{"compound": "Mg4InGa3Sb4Se4", "space_group": "Pm", "system": "donors: 5, acceptors: 5, bias: 0.3", "method": "Kwant, on bands from HSE06 with spin-orbit coupling", "tunnelling current at a reverse bias of 0.3 V [log₁₀ of A/cm²]": 4.6, "tunnelling resistance at zero bias [log₁₀ of Ω cm²]": -4.1, "peak forward tunnelling current [log₁₀ of A/cm²]": 2.3}